cubic Ga<sub>7</sub>AlAs<sub>8</sub> (space group F-43m), Sc<sub>Ga</sub>, ordered-alloy host, Wyckoff position 24g, coordinated by 4 As atoms (mean bond length 2.46 Å) | hybrid DFT (HSE06) | only stable charge state: 0.00 e
(110) surface of silicon with one H atop every top-layer Si atom, etch step (*Si)(*SiH)SiI2 + I(g) → (*SiH)SiI3 + *Si• (I• breaking the Si-Si back bond; once the site has reacted with 1 HI), 1.25 nm² slab cell | HSE06-D3(BJ)//r2SCAN+rVV10 (remark: not checked against measurements; without the halogen atom's spin-orbit coupling) | E<sub>ads</sub> before reaction (negative = bound): -0.62 eV | reaction energy relative to the separated reactants: -2.26 eV
HfO<sub>2</sub>:(Al,V) in the polar Pca2₁ phase, on 6.25% and 6.25% of cation sites respectively, zero pressure, single Hf<sub>28</sub>Al<sub>2</sub>V<sub>2</sub>O<sub>64</sub> SQS realization, uniform (no nucleation or domain walls) switching through the tetragonal phase | r2SCAN+rVV10 (remark: the tetragonal structure is distorted) | mean anion displacement relative to the cations: 0.376 Å | path-averaged effective charge of an anion: -1.91 e
reaction Mo(acac)3(g) + 15/16 Si2H6(g) → Mo(s) + 15/8 SiH3OC(CH3)(CHC(CH3)(O))(g) + 9/16 CH2CCHCCH(g) + 9/16 CH3CHO(g) + 27/16 HCHO(g), acac: acetylacetonate | rev-vdW-DF2 (remark: this method missed its lab check, putting depositions too far uphill) | ΔE<sub>elec</sub> of reaction: 4.64 eV | reaction Gibbs energy at 200 °C with all gaseous species at partial pressures of 1 bar: 2.05 eV | reaction Gibbs energy at 300 °C with all gaseous species at partial pressures of 1 bar: 1.57 eV | reaction Gibbs energy at 400 °C with all gaseous species at partial pressures of 1 bar: 1.09 eV